Computed values

Task: estimate the transition-state theory on r2SCAN+rVV10 result for HfCl4 adsorbed on a full inhibitor layer of pivalic acid (bound by tBuCOOH + OH* → C5H9O2* + H2O; 3.3 per nm²), less one molecule per cell, on amorphous HfO2 with 6.7 OH per nm² (1.19 nm² cell, gas at 10 Pa) (remark: not checked against measurements; one patch of a glass that a learned potential made; with estimated vibrations).
Answer: log10 of the equilibrium site occupancy (fraction of sites) by the intact molecule at 250 °C, neglecting reactions 0.0

Task: estimate the transition-state theory on r2SCAN+rVV10 result for the reaction O-H* + Hf(NMe2)4 → O-Hf(NMe2)3* + HNMe2 (Hf(NMe2)4 = tetrakis(dimethylamido)hafnium) at a full inhibitor layer of 3-hexyne (bound by hexyne + H* → C6H11*; 3.1 per nm²) on O-covered TiN(111) (1 ML O in the sites the next N layer would occupy), 1/3 of the O carrying H (A = 1.62 nm², P = 10 Pa) (remark: not checked against measurements; from a constrained structure, not a true saddle; with estimated vibrations).
Answer: Ea(from adsorbed state, 250 °C) in the Arrhenius rate law 5.52 eV, log10(A / s⁻¹) for the reaction from the adsorbed state at 250 °C 9.9, log10 of the forward rate constant from the adsorbed state (s⁻¹) at 250 °C -43.3 and log10 of the fraction of impinging molecules that react at 250 °C -56.8